Calculated properties

[rev-vdW-DF2] AlI2 adsorbed on Al-terminated D023-ZrAl3(110) (remark: some starts fell apart, so it may be short-lived): shortest bond from adsorbate Al to surface Zr = 2.71 Å, shortest bond from adsorbate Al to surface Al = 2.94 Å, shortest bond from adsorbate I to surface Al = 2.93 Å, longest Al-I bond length within the adsorbate = 2.67 Å